DFT results

At the DFT (LDA) level, Sb2Se2Te (space group R3m, #160) (at a (0001) biaxial strain of +3%) shows a computed gap between filled and empty levels of 0.094 eV. At the HSEsol level, Sb substituting for As (next to 3 As, 2 Hf and 3 Mo) in HfMoAs4 (space group Cm) (1 in 24) shows a computed gap between filled and empty levels of 0.118 eV. At the WC level, In2GaAlSb4 (space group P-4m2) shows a computed gap between filled and empty levels of 0.000 eV. According to DFT-PBE, a substitutional Zn impurity at the Ga site (Zn(Ga)) (site 2 of 7) in Ga7AlN2P6 (space group R3m, #160) (14.3% Zn-doped) has a computed gap between filled and empty levels of 0.000 eV. According to HSE06@PBE, a neutral N interstitial (N(i)) in ordered Ge0.5Si2.5N4 (space group Pm, #6) (28-atom supercell) has a computed gap between filled and empty levels of 2.719 eV, a net spin moment of the cell of 1 μB and a largest spin moment on one atom of 0.296 μB. According to HSE03, a substitutional Si impurity at the Al site (Si(Al)) in AuAlAsBr (space group Cc, #9) (1-in-8 replacement) has a computed gap between filled and empty levels of 0.861 eV, a net spin moment of the cell of 1 μB and a largest spin moment on one atom of 0.192 μB. At the DFT (r2SCAN) level, PbSnSSe (space group Pmm2, #25) shows a computed gap between filled and empty levels of 0.070 eV. According to DFT (LDA), ordered Sn0.5Ge0.125Si0.375 (space group Pmm2, #25) has a computed gap between filled and empty levels of 0.000 eV. At the hybrid DFT (HSE06) level, a neutral Sn-on-Ge antisite (site 2 of 6) in SnGe3 (space group P3m1) (32-atom cell) shows a computed gap between filled and empty levels of 0.068 eV. At the DFT-PBE level, a neutral As vacancy (site 2 of 5) in GaAl5PAs5 (space group Pm) (24-atom cell) shows a computed gap between filled and empty levels of 0.000 eV. According to DFT (LDA), a substitutional Ge impurity at the As site (Ge(As)) (site 2 of 5) in In5GaPAs5 (space group P3m1, #156) (1-in-15 replacement) has a computed gap between filled and empty levels of 0.000 eV. At the PBE+D3(BJ) level, a substitutional Bi impurity at the Se site (Bi(Se)) (site 4 of 5) in W3MoS3Se5 (space group P3m1, #156) (1-in-15 replacement) shows a computed gap between filled and empty levels of 0.000 eV. According to hybrid DFT (HSE06), a neutral N interstitial in ScAlN2 (space group P4/mmm) (32-atom cell) has a computed gap between filled and empty levels of 0.586 eV, a net spin moment of the cell of 1 μB and a largest spin moment on one atom of 0.240 μB. According to WC, a neutral Sb interstitial in Al6As4SbP (space group C222) (24-atom cell) has a computed gap between filled and empty levels of 0.000 eV. According to mBJ, ordered Sn0.125Ge0.875 (space group P3m1, #156) has a computed gap between filled and empty levels of 0.000 eV. According to HSE06@PBE, a neutral vacant W site (Va(W)) in tungsten trioxide (space group P-42_1m, #113) (32-atom supercell) has a computed gap between filled and empty levels of 1.800 eV.